DFT results

| crystal | symmetry | case | method | remark | result | observed |
|---|---|---|---|---|---|---|
| YSc₅N₆ | C2/m, no. 12 | - | PET-OMAD-S (machine-learned potential) | - | formation energy per atom -2.03 eV per atom | - |
| TiMo | - | (010) film, ~9 Å thick ({110} of the parent cubic lattice) | GGA-PBEsol | - | density of states N(E) averaged over approximately E_F ± 0.2 eV 1.121 states/eV per atom | - |
| MgZnTe₂ | R3m, no. 160 | (112̄0) slab, 8.8 Å slab | HSE06@PBE | - | theoretical minimum vertical band gap 2.861 eV | - |
| ReSTe | R3m, no. 160 | - | r²SCAN+rVV10+SOC | - | density of states N(E) averaged over approximately E_F ± 0.2 eV 0.778 states/eV per atom; average v_F 2.643 10⁵ m/s | - |
| Pt₄Se₃STe₄ | - | sheet | GGA-PBEsol | doubtful | ionization potential 5.76 eV | - |
| AgGaO₂ | P3m1, no. 156 | (112̄0) slab, 8.0 Å slab | MACE-MPA-0 (machine-learned potential) | doubtful: the cells may differ in a second way, such as a distortion that only some of them made, so their differences needn't come from the stated change | surface energy per unit area -0.22 J m⁻² | - |
| zinc-blende MgSe | F4̄3m, no. 216 | - | GGA-PBE | - | relative permittivity ε_r (electronic contribution, averaged over directions) 4.646; directionally averaged long-wavelength refractive index 2.155; birefringence Δn (n_e − n_o) 0.000 | MgSe (rock salt, Fm-3m): refractive index = 2.44 (at 589 nm); MgSe (rock-salt, Fm-3m): electronic permittivity = 5.95 |
| GeSi₂C₂Sn | P3m1, no. 156 | Al(Si) center (site 2 of 4), 1 in every 12 substituted | r²SCAN | - | density of states N(E) averaged over approximately E_F ± 0.4 eV 0.092 states/eV per atom | - |
| Ga₃BP₄ | P4̄3m, no. 215 | - | GGA-PBEsol | - | volume per atom 17.7 Å^3/atom | - |
| Ti₄O₅ | I4/m, no. 87 | (100) slab, 6.6 Å slab | r²SCAN+D3(BJ)-ATM | - | surface energy per unit area 1.78 J m⁻² | - |
| Nb₅Se₄ | I4/m, no. 87 | V(Nb)[0] center (12-fold site), calculated in a cell of 27 atoms | GGA-PBEsol | - | density of states N(E) averaged over approximately E_F ± 0.4 eV 0.556 states/eV per atom | - |
| NbP | I4₁md, no. 109 | (110) slab, 7.0 Å slab | GGA-PBEsol | - | mean nearest-neighbor separation 2.449 angstrom; film thickness t from the outermost nuclear positions 5.965 angstrom; minimum nearest-neighbour distance 2.376 angstrom | - |